DFT results

1. Cd3SSeTe [Imm2, No. 44]: rev-vdW-DF2 hole conductivity effective mass (directional harmonic mean) 0.117 m0
2. MgZnRb2F6 [Fm-3m, No. 225]: HSE06 (remark: doubtful) hole conductivity effective mass (directional harmonic mean) 6.537 m0
3. CaCu2SiS4 [I-42m, No. 121]: r2SCAN hole conductivity effective mass (directional harmonic mean) 0.847 m0
4. Ag4C2S5O [P1, No. 1]: r2SCAN+D4 (remark: doubtful) hole conductivity effective mass (directional harmonic mean) 1.139 m0